Relaxed structures from a DFT study of interstitial N at the prismatic ⟨a⟩ edge dislocation in Ti (P63/mmc)

They can include metastable forms and reference structures, such as a clean host or a free molecule. Learned potentials proposed many of the starting structures, and made any amorphous part.

The defect in the dipole's cell (NTi648), relaxed in PBEsol with the first 418 atoms held:
649
Lattice="39.0903 0 0 1.3669 30.2865 0 0 0 9.1859" pbc="T T T"
Ti 35.373 1.464 0.001
Ti 38.375 1.549 0.001
Ti 2.349 1.72 0.001
Ti 17.387 1.731 0.001
Ti 5.351 1.794 0.001
Ti 8.366 1.8 0.001
Ti 11.387 1.804 0.001
Ti 14.396 1.802 0.001
Ti 30.874 3.868 0.001
Ti 33.861 3.909 0.001
Ti 21.937 4.013 0.001
Ti 36.849 3.979 0.001
Ti 0.764 4.079 0.001
Ti 18.945 4.115 0.001
Ti 3.854 4.269 0.001
Ti 6.862 4.295 0.001
Ti 9.87 4.295 0.001
Ti 12.877 4.305 0.001
Ti 15.878 4.289 0.001
Ti 26.432 6.398 0.001
Ti 29.382 6.362 0.001
Ti 32.337 6.375 0.001
Ti 35.302 6.436 0.001
Ti 23.477 6.478 0.001
Ti 38.282 6.525 0.001
Ti 2.228 6.642 0.002
Ti 20.506 6.574 0.001
Ti 17.483 6.685 0.001
Ti 5.391 6.898 0.001
Ti 8.375 6.884 0.002
Ti 11.351 6.891 0.001
Ti 14.333 6.92 0.001
Ti 27.943 8.894 0.002
Ti 30.827 8.877 0.002
Ti 33.71 8.913 0.002
Ti 25.071 8.961 0.001
Ti 36.578 9 0.001
Ti 22.211 9.059 0.001
Ti 39.423 9.109 0.001
Ti 19.377 9.171 0.001
Ti 3.113 9.296 0.001
Ti 16.602 9.344 0.001
Ti 5.839 9.607 0.001
Ti 8.523 9.632 0
Ti 11.192 9.638 0.001
Ti 13.875 9.627 0
Ti 29.385 11.42 0.002
Ti 32.224 11.43 0.001
Ti 26.554 11.479 0.002
Ti 35.054 11.508 0.001
Ti 23.729 11.575 0.001
Ti 37.869 11.627 0.001
Ti 20.923 11.703 0.001
Ti 1.561 11.802 0.001
Ti 18.141 11.864 0.001
Ti 4.327 12.024 0.001
Ti 15.372 12.058 0
Ti 7.117 12.158 0
Ti 9.85 12.176 0
Ti 12.583 12.172 0
Ti 36.386 14.142 0.001
Ti 39.161 14.312 0.001
Ti 19.621 14.385 0.001
Ti 2.85 14.49 0
Ti 16.836 14.532 0
Ti 5.649 14.619 0
Ti 14.035 14.642 0
Ti 8.451 14.713 0
Ti 11.234 14.721 0
Ti 37.693 16.821 0.001
Ti 1.383 16.986 0.001
Ti 4.19 17.102 0
Ti 15.478 17.134 0
Ti 7.008 17.199 0
Ti 12.66 17.216 0
Ti 9.834 17.254 0
Ti 38.987 19.47 0.001
Ti 2.712 19.585 0
Ti 5.546 19.679 0
Ti 8.393 19.742 0
Ti 14.098 19.705 0
Ti 11.25 19.751 0
Ti 1.205 22.046 0.001
Ti 4.048 22.139 0
Ti 6.919 22.209 0
Ti 9.806 22.24 0
Ti 12.693 22.23 0
Ti 15.567 22.177 0
Ti 2.381 24.583 0.001
Ti 5.343 24.656 0.001
Ti 8.299 24.703 0.001
Ti 11.252 24.716 0.001
Ti 14.201 24.69 0
Ti 39.858 26.967 0.001
Ti 3.774 27.076 0.001
Ti 6.763 27.138 0.001
Ti 15.732 27.129 0.001
Ti 9.754 27.17 0.001
Ti 12.748 27.167 0.001
Ti 38.268 29.313 0.001
Ti 2.236 29.48 0.001
Ti 5.241 29.573 0.001
Ti 8.236 29.614 0.001
Ti 11.249 29.623 0.001
Ti 14.257 29.614 0.001
Ti 17.243 29.571 0.001
Ti 36.899 0.769 2.298
Ti 0.867 0.935 2.298
Ti 3.864 1.004 2.298
Ti 6.856 1.041 2.298
Ti 9.875 1.048 2.298
Ti 12.889 1.037 2.298
Ti 15.872 0.995 2.297
Ti 32.376 3.125 2.298
Ti 35.368 3.178 2.298
Ti 20.412 3.292 2.297
Ti 38.373 3.281 2.298
Ti 2.346 3.454 2.298
Ti 5.339 3.489 2.298
Ti 8.357 3.471 2.298
Ti 11.383 3.473 2.298
Ti 14.395 3.491 2.297
Ti 17.376 3.454 2.297
Ti 24.949 5.619 2.298
Ti 27.9 5.572 2.298
Ti 30.854 5.567 2.298
Ti 33.814 5.604 2.298
Ti 22 5.694 2.297
Ti 36.776 5.669 2.298
Ti 0.678 5.772 2.298
Ti 19.022 5.796 2.297
Ti 3.771 5.925 2.298
Ti 6.843 5.861 2.298
Ti 9.865 5.852 2.298
Ti 12.887 5.869 2.298
Ti 15.95 5.94 2.297
Ti 29.377 8.042 2.298
Ti 23.627 8.146 2.298
Ti 26.494 8.072 2.298
Ti 32.266 8.056 2.298
Ti 35.148 8.111 2.298
Ti 20.787 8.239 2.297
Ti 38.002 8.199 2.298
Ti 1.756 8.311 2.298
Ti 7.156 8.42 2.299
Ti 9.861 8.409 2.297
Ti 12.566 8.43 2.298
Ti 17.958 8.35 2.297
Ti 4.507 8.522 2.297
Ti 15.214 8.545 2.297
Ti 27.948 10.547 2.298
Ti 30.805 10.533 2.298
Ti 25.107 10.613 2.298
Ti 33.66 10.571 2.298
Ti 22.278 10.708 2.297
Ti 36.501 10.655 2.298
Ti 19.467 10.822 2.297
Ti 39.325 10.765 2.298
Ti 3.027 10.933 2.298
Ti 8.491 11.031 2.296
Ti 11.216 11.036 2.297
Ti 16.682 10.976 2.297
Ti 5.783 11.106 2.297
Ti 13.925 11.126 2.296
Ti 35.032 13.135 2.298
Ti 37.844 13.247 2.298
Ti 20.94 13.322 2.297
Ti 1.539 13.408 2.297
Ti 18.159 13.468 2.297
Ti 4.312 13.583 2.297
Ti 15.382 13.616 2.296
Ti 7.101 13.678 2.296
Ti 9.845 13.676 2.296
Ti 12.59 13.691 2.296
Ti 39.16 15.911 2.297
Ti 2.842 16.089 2.297
Ti 16.836 16.133 2.297
Ti 5.642 16.208 2.297
Ti 14.029 16.231 2.296
Ti 8.444 16.283 2.297
Ti 11.225 16.29 2.296
Ti 1.352 18.601 2.297
Ti 4.16 18.729 2.297
Ti 6.988 18.82 2.297
Ti 12.653 18.835 2.297
Ti 15.484 18.76 2.297
Ti 9.82 18.866 2.297
Ti 2.621 21.239 2.297
Ti 5.482 21.335 2.297
Ti 8.358 21.395 2.297
Ti 11.242 21.402 2.297
Ti 14.12 21.357 2.297
Ti 39.953 23.716 2.297
Ti 3.851 23.811 2.297
Ti 15.668 23.847 2.297
Ti 6.816 23.886 2.297
Ti 9.772 23.919 2.297
Ti 12.721 23.905 2.297
Ti 2.291 26.268 2.297
Ti 5.279 26.346 2.297
Ti 8.265 26.399 2.297
Ti 11.247 26.414 2.297
Ti 14.226 26.38 2.297
Ti 39.85 28.698 2.297
Ti 3.764 28.789 2.297
Ti 6.75 28.849 2.297
Ti 15.731 28.833 2.297
Ti 9.744 28.885 2.297
Ti 12.745 28.879 2.297
Ti 35.373 1.464 4.594
Ti 38.375 1.549 4.594
Ti 2.349 1.72 4.594
Ti 17.387 1.73 4.594
Ti 5.351 1.794 4.594
Ti 8.366 1.8 4.594
Ti 11.387 1.803 4.594
Ti 14.396 1.802 4.594
Ti 30.874 3.868 4.594
Ti 33.861 3.909 4.594
Ti 21.937 4.013 4.594
Ti 36.849 3.979 4.594
Ti 0.764 4.079 4.594
Ti 18.945 4.115 4.594
Ti 3.854 4.269 4.594
Ti 6.862 4.295 4.594
Ti 9.87 4.295 4.594
Ti 12.877 4.305 4.594
Ti 15.878 4.289 4.594
Ti 26.432 6.398 4.594
Ti 29.382 6.362 4.594
Ti 32.337 6.375 4.594
Ti 35.302 6.436 4.594
Ti 23.477 6.478 4.594
Ti 38.282 6.525 4.594
Ti 2.228 6.642 4.595
Ti 20.506 6.574 4.594
Ti 17.483 6.685 4.594
Ti 5.39 6.898 4.594
Ti 8.375 6.884 4.595
Ti 11.351 6.89 4.594
Ti 14.332 6.92 4.594
Ti 27.943 8.894 4.594
Ti 30.827 8.877 4.595
Ti 33.71 8.913 4.595
Ti 25.071 8.961 4.594
Ti 36.578 9 4.594
Ti 22.211 9.059 4.594
Ti 39.423 9.109 4.594
Ti 19.377 9.171 4.594
Ti 3.113 9.296 4.594
Ti 16.602 9.344 4.594
Ti 5.839 9.607 4.594
Ti 8.523 9.632 4.593
Ti 11.192 9.638 4.594
Ti 13.875 9.628 4.593
Ti 29.385 11.419 4.595
Ti 32.224 11.43 4.594
Ti 26.554 11.479 4.594
Ti 35.054 11.508 4.594
Ti 23.729 11.575 4.594
Ti 37.869 11.626 4.594
Ti 20.923 11.703 4.594
Ti 1.561 11.802 4.594
Ti 18.142 11.864 4.594
Ti 4.327 12.024 4.593
Ti 15.372 12.058 4.593
Ti 7.117 12.158 4.593
Ti 9.85 12.176 4.593
Ti 12.583 12.172 4.593
Ti 36.386 14.142 4.594
Ti 39.161 14.313 4.594
Ti 19.621 14.385 4.594
Ti 2.85 14.49 4.593
Ti 16.836 14.532 4.593
Ti 5.649 14.619 4.593
Ti 14.035 14.642 4.593
Ti 8.451 14.714 4.593
Ti 11.234 14.721 4.593
Ti 37.693 16.821 4.594
Ti 1.383 16.986 4.594
Ti 4.19 17.102 4.593
Ti 15.478 17.134 4.593
Ti 7.008 17.199 4.593
Ti 12.66 17.216 4.593
Ti 9.834 17.254 4.593
Ti 38.987 19.47 4.594
Ti 2.712 19.585 4.593
Ti 5.546 19.679 4.593
Ti 8.393 19.742 4.593
Ti 14.098 19.705 4.593
Ti 11.25 19.751 4.593
Ti 1.205 22.046 4.594
Ti 4.048 22.139 4.593
Ti 6.919 22.209 4.593
Ti 9.806 22.24 4.593
Ti 12.693 22.23 4.593
Ti 15.567 22.177 4.593
Ti 2.381 24.582 4.593
Ti 5.343 24.656 4.594
Ti 8.299 24.703 4.593
Ti 11.252 24.716 4.593
Ti 14.201 24.69 4.593
Ti 39.858 26.967 4.594
Ti 3.774 27.076 4.594
Ti 6.763 27.138 4.594
Ti 15.732 27.129 4.594
Ti 9.754 27.17 4.594
Ti 12.748 27.167 4.594
Ti 38.268 29.313 4.594
Ti 2.236 29.48 4.594
Ti 5.241 29.573 4.594
Ti 8.236 29.614 4.594
Ti 11.249 29.623 4.594
Ti 14.257 29.615 4.594
Ti 17.243 29.571 4.594
Ti 36.899 0.769 6.89
Ti 0.867 0.935 6.891
Ti 3.864 1.004 6.89
Ti 6.856 1.041 6.891
Ti 9.875 1.048 6.891
Ti 12.889 1.037 6.89
Ti 15.872 0.995 6.89
Ti 32.376 3.125 6.891
Ti 35.368 3.178 6.891
Ti 20.412 3.292 6.89
Ti 38.373 3.281 6.891
Ti 2.346 3.454 6.891
Ti 5.339 3.489 6.891
Ti 8.357 3.471 6.891
Ti 11.383 3.473 6.891
Ti 14.395 3.491 6.89
Ti 17.376 3.454 6.89
Ti 24.949 5.619 6.891
Ti 27.901 5.572 6.891
Ti 30.854 5.567 6.891
Ti 33.814 5.604 6.891
Ti 22 5.694 6.89
Ti 36.776 5.669 6.891
Ti 0.678 5.773 6.891
Ti 19.022 5.796 6.89
Ti 3.771 5.925 6.891
Ti 6.843 5.861 6.89
Ti 9.865 5.852 6.891
Ti 12.887 5.869 6.891
Ti 15.95 5.94 6.89
Ti 29.377 8.042 6.891
Ti 23.627 8.146 6.891
Ti 26.494 8.072 6.891
Ti 32.266 8.056 6.891
Ti 35.148 8.111 6.891
Ti 20.787 8.239 6.89
Ti 38.002 8.199 6.891
Ti 1.756 8.311 6.891
Ti 7.156 8.42 6.893
Ti 9.861 8.409 6.89
Ti 12.566 8.43 6.89
Ti 17.958 8.35 6.89
Ti 4.507 8.522 6.89
Ti 15.214 8.545 6.89
Ti 27.948 10.547 6.891
Ti 30.805 10.533 6.891
Ti 25.107 10.613 6.891
Ti 33.66 10.571 6.891
Ti 22.278 10.708 6.89
Ti 36.501 10.655 6.891
Ti 19.467 10.822 6.89
Ti 39.325 10.765 6.891
Ti 3.027 10.933 6.891
Ti 8.491 11.031 6.889
Ti 11.216 11.037 6.89
Ti 16.682 10.977 6.89
Ti 5.783 11.106 6.89
Ti 13.925 11.126 6.889
Ti 35.033 13.135 6.891
Ti 37.844 13.247 6.891
Ti 20.94 13.322 6.89
Ti 1.539 13.408 6.89
Ti 18.159 13.468 6.89
Ti 4.312 13.583 6.89
Ti 15.382 13.616 6.889
Ti 7.101 13.678 6.889
Ti 9.845 13.676 6.89
Ti 12.59 13.691 6.889
Ti 39.16 15.911 6.89
Ti 2.842 16.089 6.89
Ti 16.835 16.133 6.89
Ti 5.642 16.209 6.89
Ti 14.029 16.231 6.89
Ti 8.444 16.283 6.89
Ti 11.226 16.29 6.89
Ti 1.352 18.601 6.89
Ti 4.16 18.729 6.89
Ti 6.988 18.82 6.89
Ti 12.653 18.835 6.89
Ti 15.484 18.76 6.89
Ti 9.82 18.866 6.89
Ti 2.621 21.239 6.89
Ti 5.482 21.335 6.89
Ti 8.358 21.395 6.89
Ti 11.242 21.402 6.89
Ti 14.12 21.357 6.89
Ti 39.953 23.716 6.89
Ti 3.851 23.811 6.89
Ti 15.668 23.847 6.89
Ti 6.816 23.886 6.89
Ti 9.772 23.919 6.89
Ti 12.721 23.905 6.89
Ti 2.291 26.268 6.89
Ti 5.279 26.346 6.89
Ti 8.265 26.399 6.89
Ti 11.247 26.414 6.89
Ti 14.226 26.38 6.89
Ti 39.85 28.698 6.89
Ti 3.764 28.789 6.89
Ti 6.75 28.849 6.89
Ti 15.731 28.832 6.89
Ti 9.744 28.885 6.89
Ti 12.745 28.879 6.89
Ti 26.391 1.43 0.001
Ti 29.397 1.403 0.001
Ti 32.395 1.419 0.001
Ti 23.406 1.494 0.001
Ti 20.422 1.575 0.001
Ti 24.911 3.935 0.001
Ti 27.895 3.878 0.001
Ti 27.997 13.999 0.001
Ti 30.791 13.969 0.001
Ti 33.587 14.035 0.001
Ti 25.188 14.085 0.001
Ti 22.396 14.215 0.001
Ti 26.629 16.585 0.001
Ti 29.406 16.557 0.001
Ti 32.141 16.576 0.001
Ti 23.841 16.722 0.001
Ti 34.924 16.657 0.001
Ti 21.073 16.896 0.001
Ti 18.285 17.036 0.001
Ti 28.051 19.11 0.001
Ti 33.459 19.147 0.001
Ti 25.283 19.176 0.001
Ti 30.758 19.209 0.001
Ti 36.206 19.307 0.001
Ti 22.538 19.384 0.001
Ti 19.749 19.526 0.001
Ti 16.93 19.628 0.001
Ti 26.67 21.627 0.001
Ti 34.723 21.737 0.002
Ti 24.027 21.839 0
Ti 29.39 21.844 0
Ti 32.083 21.847 -0.001
Ti 37.46 21.938 0.001
Ti 21.244 22 0.001
Ti 18.415 22.095 0
N 27.851 23.235 0.001
Ti 35.386 24.339 0.001
Ti 23.114 24.427 0.001
Ti 26.222 24.407 0.001
Ti 32.35 24.433 0.001
Ti 20.118 24.546 0.001
Ti 29.363 24.524 0.001
Ti 38.481 24.48 0.001
Ti 17.15 24.632 0.001
Ti 24.728 26.839 0.001
Ti 33.829 26.791 0.001
Ti 36.806 26.798 0.001
Ti 21.721 26.931 0.001
Ti 27.751 26.866 0.001
Ti 30.823 26.874 0.001
Ti 18.72 27.052 0.001
Ti 23.269 29.334 0.001
Ti 26.247 29.283 0.001
Ti 29.262 29.258 0.001
Ti 32.289 29.253 0.001
Ti 35.285 29.262 0.001
Ti 20.244 29.467 0.001
Ti 27.836 23.317 2.139
Ti 24.869 0.7 2.299
Ti 27.877 0.677 2.299
Ti 30.898 0.667 2.3
Ti 33.896 0.686 2.299
Ti 21.882 0.767 2.298
Ti 18.858 0.913 2.298
Ti 26.383 3.138 2.298
Ti 29.381 3.114 2.299
Ti 23.399 3.193 2.299
Ti 29.377 13.033 2.298
Ti 26.551 13.098 2.298
Ti 32.212 13.052 2.299
Ti 23.737 13.192 2.298
Ti 30.78 15.54 2.299
Ti 27.98 15.578 2.3
Ti 33.58 15.623 2.299
Ti 25.176 15.679 2.299
Ti 36.378 15.742 2.299
Ti 22.385 15.816 2.298
Ti 19.61 15.989 2.298
Ti 26.627 18.13 2.295
Ti 29.393 18.075 2.303
Ti 32.122 18.096 2.303
Ti 34.902 18.211 2.298
Ti 23.845 18.302 2.304
Ti 37.665 18.417 2.298
Ti 21.083 18.508 2.3
Ti 18.298 18.658 2.297
Ti 28.066 20.558 2.314
Ti 30.719 20.642 2.297
Ti 33.394 20.639 2.298
Ti 25.356 20.758 2.318
Ti 36.111 20.927 2.297
Ti 22.626 21.034 2.295
Ti 38.876 21.118 2.297
Ti 19.829 21.178 2.296
Ti 16.984 21.28 2.297
Ti 30.81 23.399 2.299
Ti 33.761 23.359 2.3
Ti 24.727 23.491 2.304
Ti 36.922 23.603 2.302
Ti 21.64 23.66 2.304
Ti 18.637 23.763 2.297
Ti 26.263 25.993 2.3
Ti 29.268 26.007 2.308
Ti 32.272 25.988 2.295
Ti 35.283 25.985 2.298
Ti 23.217 26.094 2.293
Ti 20.191 26.225 2.299
Ti 38.376 26.166 2.298
Ti 17.205 26.313 2.298
Ti 24.742 28.518 2.304
Ti 27.739 28.507 2.301
Ti 30.761 28.497 2.306
Ti 33.781 28.476 2.296
Ti 36.784 28.528 2.298
Ti 21.714 28.651 2.297
Ti 18.709 28.761 2.297
Ti 26.392 1.428 4.594
Ti 29.395 1.396 4.594
Ti 32.393 1.417 4.594
Ti 23.406 1.489 4.594
Ti 20.423 1.573 4.594
Ti 24.912 3.934 4.594
Ti 27.894 3.877 4.594
Ti 27.996 14.003 4.594
Ti 30.788 13.972 4.594
Ti 33.586 14.036 4.594
Ti 25.192 14.091 4.594
Ti 22.398 14.218 4.594
Ti 26.632 16.611 4.594
Ti 29.401 16.574 4.594
Ti 32.135 16.578 4.594
Ti 23.849 16.73 4.594
Ti 34.92 16.66 4.594
Ti 21.079 16.898 4.594
Ti 18.286 17.038 4.594
Ti 25.318 19.22 4.593
Ti 28.033 19.193 4.593
Ti 30.744 19.249 4.594
Ti 33.456 19.157 4.594
Ti 36.205 19.306 4.594
Ti 22.551 19.394 4.594
Ti 19.749 19.529 4.594
Ti 16.93 19.628 4.593
Ti 34.725 21.739 4.595
Ti 24.029 21.838 4.593
Ti 26.72 21.812 4.593
Ti 29.372 21.886 4.593
Ti 32.079 21.865 4.592
Ti 37.46 21.933 4.594
Ti 21.247 21.994 4.593
Ti 18.417 22.097 4.593
Ti 35.365 24.342 4.594
Ti 23.146 24.429 4.594
Ti 26.315 24.386 4.593
Ti 29.26 24.428 4.593
Ti 32.306 24.424 4.594
Ti 20.116 24.546 4.594
Ti 38.482 24.481 4.593
Ti 17.151 24.631 4.594
Ti 24.759 26.789 4.594
Ti 27.749 26.828 4.594
Ti 30.781 26.813 4.594
Ti 33.806 26.786 4.594
Ti 36.801 26.794 4.594
Ti 21.74 26.922 4.594
Ti 18.721 27.054 4.594
Ti 29.26 29.249 4.594
Ti 32.29 29.235 4.594
Ti 23.268 29.325 4.594
Ti 26.25 29.277 4.594
Ti 35.278 29.255 4.594
Ti 20.247 29.461 4.594
Ti 24.869 0.7 6.889
Ti 27.878 0.677 6.889
Ti 30.898 0.667 6.888
Ti 33.896 0.686 6.889
Ti 21.882 0.767 6.889
Ti 18.859 0.913 6.889
Ti 26.383 3.139 6.891
Ti 29.381 3.113 6.889
Ti 23.399 3.193 6.89
Ti 29.377 13.033 6.891
Ti 26.551 13.097 6.891
Ti 32.212 13.052 6.89
Ti 23.737 13.192 6.889
Ti 30.78 15.54 6.889
Ti 27.98 15.578 6.888
Ti 33.581 15.623 6.89
Ti 25.176 15.679 6.889
Ti 36.378 15.742 6.89
Ti 22.384 15.816 6.889
Ti 19.61 15.989 6.889
Ti 26.627 18.13 6.892
Ti 29.393 18.075 6.885
Ti 32.122 18.096 6.884
Ti 34.902 18.211 6.89
Ti 23.845 18.302 6.883
Ti 37.665 18.417 6.89
Ti 21.084 18.508 6.887
Ti 18.298 18.658 6.89
Ti 28.066 20.558 6.873
Ti 30.719 20.642 6.891
Ti 33.394 20.639 6.889
Ti 25.356 20.759 6.869
Ti 36.111 20.927 6.891
Ti 22.626 21.034 6.891
Ti 38.876 21.118 6.891
Ti 19.83 21.178 6.89
Ti 16.984 21.28 6.889
Ti 30.81 23.398 6.888
Ti 33.761 23.36 6.888
Ti 24.727 23.491 6.883
Ti 36.922 23.603 6.885
Ti 21.64 23.66 6.883
Ti 18.637 23.763 6.89
Ti 26.263 25.993 6.888
Ti 29.268 26.006 6.879
Ti 32.272 25.988 6.893
Ti 35.283 25.985 6.889
Ti 23.217 26.093 6.894
Ti 20.192 26.225 6.888
Ti 38.376 26.166 6.89
Ti 17.205 26.313 6.89
Ti 24.742 28.518 6.883
Ti 27.739 28.507 6.886
Ti 30.761 28.497 6.882
Ti 33.781 28.476 6.892
Ti 36.784 28.528 6.89
Ti 21.714 28.651 6.89
Ti 18.709 28.761 6.891
Ti 27.836 23.317 7.048
